First-principles data

AlHfNbO6 (P42nm), (100) surface, 4.7 Å film
functional: HSE06
⟨d$_{NN}$⟩: 1.837 Å
film thickness t from the outermost nuclear positions: 4.488 Å
shortest nearest-neighbor distance: 1.773 Å

Al$_6$Ge$_5$ (No. 167), carbon on the aluminum site, 2.78% C substitution
functional: PBEsol
remark: doubtful: the cells may differ in a second way, such as a distortion that only some of them made, so their differences needn't come from the stated change
average nearest-neighbor distance at the 5-coordinate dopant site: 2.295 Å

SnSi$_3$CGe$_3$ (No. 38), (010) face, thickness t = 20.6 Å
functional: PBEsol
remark: doubtful: the cells may differ in a second way, such as a distortion that only some of them made, so their differences needn't come from the stated change
surface energy: 0.50 J/m^2

HgP$_2$ (No. 194), (11$\bar{2}$0) face, thickness t = 6.6 Å
functional: HSE06
calculated band gap: 0.00 eV